| Crystal | Space group | Case | Functional | Result | measured |
|---|---|---|---|---|---|
| C1 Si1 V3 | No. 63 | - | DFT-r2SCAN | mass per unit volume 5.59 g/cm^3; E_hull (compound itself excluded from the hull) 26 meV atom⁻¹; cohesive energy Ec 5.89 eV atom⁻¹; Fermi-level density of states 0.58 per eV per atom | - |
| C2 Sc2 W1 | No. 15 | - | DFT-r2SCAN | mass per unit volume 7.07 g/cm^3; E_hull (compound itself excluded from the hull) -38 meV atom⁻¹; cohesive energy Ec 6.82 eV atom⁻¹; Fermi-level density of states 0.39 per eV per atom | - |
| Na2Ge(OH)6 | P-3 | - | DFT-r2SCAN | mass per unit volume 2.76 g/cm^3; E_hull (compound itself excluded from the hull) -8 meV atom⁻¹; cohesive energy Ec 3.90 eV atom⁻¹ | - |
| NiAs-type MgPo | P63/mmc | - | DFT-r2SCAN | mass per unit volume 6.69 g/cm^3 | density 6.7 g/cm³ (NiAs type, calculated from lattice parameters) |
| Fe5Ni3 | P4/mmm | - | DFT-r2SCAN | mass per unit volume 8.31 g/cm^3; E_hull (compound itself excluded from the hull) 21 meV atom⁻¹; cohesive energy Ec 4.72 eV atom⁻¹; Fermi-level density of states 0.65 per eV per atom | - |
| Co3 Er1 Sn6 V3 | No. 183 | - | DFT-r2SCAN | mass per unit volume 8.80 g/cm^3; E_hull (compound itself excluded from the hull) 64 meV atom⁻¹; Fermi-level density of states 0.41 per eV per atom | - |
| N9 Sc1 Ti9 | No. 2 | - | DFT-r2SCAN | mass per unit volume 5.19 g/cm^3; E_hull (compound itself excluded from the hull) 18 meV atom⁻¹; cohesive energy Ec 6.60 eV atom⁻¹; Fermi-level density of states 0.40 per eV per atom | - |
| C1 Cr2 Si2 Th1 | No. 123 | - | DFT-PBEsol | mass per unit volume 8.07 g/cm^3; E_hull (compound itself excluded from the hull) -105 meV atom⁻¹; Fermi-level density of states 0.69 per eV per atom | - |
| H4 Nd1 Zr1 | No. 141 | - | DFT-r2SCAN | mass per unit volume 5.93 g/cm^3; Fermi-level density of states 0.204 per eV per atom | - |
| In1 O4 Sb1 | No. 13 | spin-unpolarized | DFT-r2SCAN | mass per unit volume 6.89 g/cm^3; cohesive energy Ec 4.43 eV atom⁻¹ | In1 O4 Sb1 (tetragonal, P42/mnm): density 6.89 g/cm³ (calculated from lattice parameters) |
| YAG (Y3Al5O12) | - | - | DFT-r2SCAN | mass per unit volume 4.55 g/cm^3; E_hull (compound itself excluded from the hull) -21 meV atom⁻¹; cohesive energy Ec 6.80 eV atom⁻¹ | density 4.55 g/cm³ (garnet, specific gravity) |
| Pt3 S8 Ta2 | No. 55 | - | r2SCAN+rVV10 | mass per unit volume 7.76 g/cm^3; E_hull (compound itself excluded from the hull) -17 meV atom⁻¹; cohesive energy Ec 5.45 eV atom⁻¹ | - |
| TiPdGe | P-62m | - | DFT-r2SCAN | mass per unit volume 8.08 g/cm^3; E_hull (compound itself excluded from the hull) 30 meV atom⁻¹; cohesive energy Ec 4.93 eV atom⁻¹; Fermi-level density of states 0.36 per eV per atom | - |
| Al1 O4 Ta1 | No. 12 | - | DFT-r2SCAN | mass per unit volume 6.41 g/cm^3; E_hull (compound itself excluded from the hull) 7 meV atom⁻¹; cohesive energy Ec 7.02 eV atom⁻¹ | Al1 O4 Ta1 (alumotantite, Pbcn): density 7.47 g/cm³ |
| As3 Ba3 In1 | No. 62 | - | r2SCAN+rVV10 | mass per unit volume 5.36 g/cm^3; E_hull (compound itself excluded from the hull) -36 meV atom⁻¹; cohesive energy Ec 3.88 eV atom⁻¹ | - |
| La1 Sb4 Th3 | No. 65 | - | r2SCAN+rVV10 | mass per unit volume 8.40 g/cm^3; E_hull (compound itself excluded from the hull) 2 meV atom⁻¹; cohesive energy Ec 5.47 eV atom⁻¹; Fermi-level density of states 0.63 per eV per atom | - |
| Ga3 In1 Se4 | No. 186 | - | DFT-r2SCAN | mass per unit volume 4.93 g/cm^3; E_hull (compound itself excluded from the hull) 20 meV atom⁻¹; cohesive energy Ec 3.30 eV atom⁻¹ | - |
| Be1 O4 Zn3 | No. 121 | - | DFT-r2SCAN | mass per unit volume 5.40 g/cm^3; E_hull (compound itself excluded from the hull) 39 meV atom⁻¹; cohesive energy Ec 4.35 eV atom⁻¹ | - |
| Sc2HfN3 | P-3m1 | - | DFT-r2SCAN | mass per unit volume 7.52 g/cm^3; E_hull (compound itself excluded from the hull) 13 meV atom⁻¹; cohesive energy Ec 6.96 eV atom⁻¹; Fermi-level density of states 0.17 per eV per atom | - |
| As1 K2 Pt1 | No. 63 | - | DFT-r2SCAN | mass per unit volume 5.30 g/cm^3; E_hull (compound itself excluded from the hull) -32 meV atom⁻¹; cohesive energy Ec 3.13 eV atom⁻¹; Fermi-level density of states 0.30 per eV per atom | - |
| RbO3 | P21/c | - | r2SCAN+U | mass per unit volume 3.13 g/cm^3; E_hull (compound itself excluded from the hull) 0 meV atom⁻¹ | - |
| Mg2 Tl1 | No. 189 | - | DFT-r2SCAN | mass per unit volume 6.12 g/cm^3; E_hull (compound itself excluded from the hull) -5 meV atom⁻¹; cohesive energy Ec 1.90 eV atom⁻¹; Fermi-level density of states 0.34 per eV per atom | Mg2 Tl1 (Fe2P type, P-62m): density 6.05 g/cm³ (powder, X-ray density) |
| BaCuGa | P63/mmc | - | rev-vdW-DF2 | mass per unit volume 5.68 g/cm^3; E_hull (compound itself excluded from the hull) 87 meV atom⁻¹; Fermi-level density of states 0.93 per eV per atom | - |
| In1 S4 Sb1 | No. 10 | - | r2SCAN+rVV10 | mass per unit volume 4.38 g/cm^3; E_hull (compound itself excluded from the hull) 66 meV atom⁻¹; cohesive energy Ec 3.36 eV atom⁻¹ | - |
| Al4 Er1 Ni1 | No. 63 | - | DFT-r2SCAN | mass per unit volume 5.52 g/cm^3; E_hull (compound itself excluded from the hull) 0 meV atom⁻¹; Fermi-level density of states 0.31 per eV per atom | - |
| CuCdGaS3 | C2221 | - | r2SCAN+rVV10 | mass per unit volume 4.64 g/cm^3; E_hull (compound itself excluded from the hull) 22 meV atom⁻¹; cohesive energy Ec 3.67 eV atom⁻¹ | - |
| Co4 Fe3 Ge1 | No. 229 | - | DFT-r2SCAN | mass per unit volume 8.54 g/cm^3; E_hull (compound itself excluded from the hull) 16 meV atom⁻¹; cohesive energy Ec 4.78 eV atom⁻¹; Fermi-level density of states 0.27 per eV per atom | - |
| Li1 Mg1 Mo1 O6 Y1 | No. 4 | - | DFT-r2SCAN | mass per unit volume 4.67 g/cm^3; E_hull (compound itself excluded from the hull) 26 meV atom⁻¹; cohesive energy Ec 5.83 eV atom⁻¹ | - |
| HoPdZn | P-62m | - | DFT-r2SCAN | mass per unit volume 9.77 g/cm^3; E_hull (compound itself excluded from the hull) 13 meV atom⁻¹; Fermi-level density of states 0.68 per eV per atom | - |
| chalcopyrite BeGeAs2 | - | - | r2SCAN+rVV10 | mass per unit volume 4.90 g/cm^3; E_hull (compound itself excluded from the hull) -65 meV atom⁻¹; cohesive energy Ec 3.76 eV atom⁻¹ | - |
| Ag1 Al1 Hg2 Te4 | No. 121 | - | r2SCAN+rVV10 | mass per unit volume 6.69 g/cm^3; E_hull (compound itself excluded from the hull) 2 meV atom⁻¹; cohesive energy Ec 2.56 eV atom⁻¹ | - |
| Ge1 O8 Ti3 | No. 65 | - | DFT-r2SCAN | mass per unit volume 4.70 g/cm^3; E_hull (compound itself excluded from the hull) 32 meV atom⁻¹; cohesive energy Ec 6.31 eV atom⁻¹ | - |